Computed values

- cubic BAs (F-43m), interstitial N, charge +1: DFT-r2SCAN (remark: rough, as an atom is too loosely held to be harmonic) smallest eigenvalue of the on-site force-constant matrix of N 2.2 eV/Å², on-site force constant of N along the intermediate principal axis 24.4 eV/Å², on-site spring constant k<sub>max</sub> of nitrogen in the direction of greatest stiffness 48.2 eV/Å²